Mg2Sn2As3P (C2), Mg on Sn's site by r²SCAN+rVV10 with HSE06 band edges (remark: further charges may be stable) → acceptor ionization energy (0/-1) 0.04 eV, transition level ε(0/-1) measured down from the CBM 1.44 eV, transition level ε(-1/-2) measured from the VBM 0.17 eV, transition level ε(-1/-2) measured down from the CBM 1.32 eV
LuNiGa4 (Cmcm), (112) surface, ending in Ga over Ni by r2SCAN → Ga surface-atom displacement along the outward normal, referenced to the slab center -0.08 Å
Lu2ZrO5 (Cmcm, #63), chlorine substitutional on oxygen (ClO), Wyckoff position 8f (0, 0.05, 0.62) by r²SCAN with HSE06 band edges → transition level ε(+1/0) measured from the VBM 4.55 eV, donor ionization energy (+1/0) 1.25 eV, acceptor ionization energy (0/-1) 5.15 eV, transition level ε(0/-1) measured down from the CBM 0.65 eV
rock-salt YAs (Fm-3m), (100) surface, ending in YAs over YAs by r2SCAN → work function φ 3.93 eV